Simulation summary

ZnSnO3 (space group C2/m) by PBE => mean electron mass 0.25 electron masses
Ir2NbVO8 (space group Pmmm), Cl substituting for O (next to 1 Ir and 2 Nb), 1 in 16 by PBEsol => lattice constant a 3.117 Å, lattice constant b 6.369 Å, lattice constant c 6.700 Å, mean distance from the doped site to its 3 nearest neighbours 2.292 Å, change in volume per atom 3.932 %
WMoN2(10-10) slab (space group P-3m1), 7.3 Å film by r²SCAN => theoretical band gap 0.00 eV
SiSn (space group Pmma), sulfur atom occupying a tin lattice site, 1 in 16 by r²SCAN => substitution energy -0.78 eV